L12 ScPd3(111) slab (No. 221), t_film = 6.8 Å | PET-OMat-S (machine-learned potential) | surface energy σ 1.39 J/m2
KInS2(11-20) slab (No. 166), t_film = 7.8 Å | PET-MAD-S 1.6 (machine-learned potential) | surface energy σ 0.29 J/m2
CoPdGe(100) slab (No. 129), t_film = 5.4 Å | PET-OMat-S (machine-learned potential) | surface energy σ 1.49 J/m2
beta-Co(001) slab, t_film = 13.8 Å | PBEsol | surface energy σ 2.99 J/m2 [observed: Co (Fm-3m): mean surface energy = 1.95 J/m² (solid-vapour, near melting point)]
MgTe(110) slab (No. 216), t_film = 20.7 Å | LDA (remark: doubtful: it includes the strain energy of another functional's geometry) | surface energy σ 0.42 J/m2
Zr (Fm-3m), (001) surface, 8.9 Å film | MACE-MPA-0 (machine-learned potential) | surface energy σ 1.35 J/m2 [observed: Zr (α (hcp), P63/mmc): mean surface energy = 1.9 J/m²]
hcp La(0001) slab, t_film = 11.9 Å | MACE-MPA-0 (machine-learned potential) | surface energy σ 0.58 J/m2
HfTiO4(100) slab (No. 12), t_film = 10.3 Å | MACE-MPA-0+D3(BJ) (machine-learned potential) | surface energy σ 1.16 J/m2
FeB-type TiSi(001) slab, t_film = 7.4 Å | PBEsol (remark: doubtful: it includes the strain energy of another functional's geometry) | surface energy σ 2.71 J/m2
AgCuAl2(100) slab (No. 44), t_film = 8.7 Å | PBE+D4 (remark: doubtful: it includes the strain energy of another functional's geometry) | surface energy σ 1.40 J/m2
In4GaAs2Sb3(010) slab (No. 8), t_film = 4.4 Å | r²SCAN | surface energy σ 0.38 J/m2
BaAu2PbO4 (C2/m), (010) surface, 7.6 Å film | PBE | surface energy σ 0.29 J/m2
chalcopyrite AgGaS2 (I-42d), (110) surface, 6.0 Å film | SevenNet-l3i5 (machine-learned potential) | surface energy σ 0.37 J/m2
β-Sn (I41/amd), (110) surface, 8.4 Å film | PBEsol (remark: doubtful: it includes the strain energy of another functional's geometry) | surface energy σ 0.60 J/m2 [observed: Sn (I41/amd): mean surface energy = 0.68 J/m² (at the melting point)]
Cd3Hg2Se5(100) slab (No. 119), t_film = 8.7 Å | PET-OMAD-S (machine-learned potential) | surface energy σ 0.26 J/m2
LaCo2Ge2(100) slab (No. 139), t_film = 6.0 Å | PET-OMat-S (machine-learned potential) | surface energy σ 1.39 J/m2
LuScPt2Bi2 (R3m), (11-20) surface, 4.7 Å film | r²SCAN (remark: doubtful: it includes the strain energy of another functional's geometry) | surface energy σ 1.05 J/m2
InGaAlP3(11-20) slab (No. 156), t_film = 7.9 Å | PBE (remark: doubtful: it includes the strain energy of another functional's geometry) | surface energy σ 0.70 J/m2
ZrTiO4(001) slab (No. 88), t_film = 7.8 Å | PBEsol | surface energy σ 1.06 J/m2
InAlPAs(11-20) slab (No. 156), t_film = 10.3 Å | PET-OMat-S (machine-learned potential) | surface energy σ 0.45 J/m2
LiNbO3-type LiTaO3(11-20) slab, t_film = 10.3 Å | PBE (remark: doubtful: it includes the strain energy of another functional's geometry) | surface energy σ 1.18 J/m2
TiNbO4 (Cmmm), (010) surface, 10.2 Å film | SevenNet-0 (machine-learned potential) | surface energy σ 0.61 J/m2
Ru2P (Fm-3m), (111) surface, 15.8 Å film | vdW-DF (remark: doubtful: it includes the strain energy of another functional's geometry) | surface energy σ 1.61 J/m2
In2SbAs (P-4m2), (100) surface, 20.4 Å film | SevenNet-l3i5 (machine-learned potential) | surface energy σ 0.33 J/m2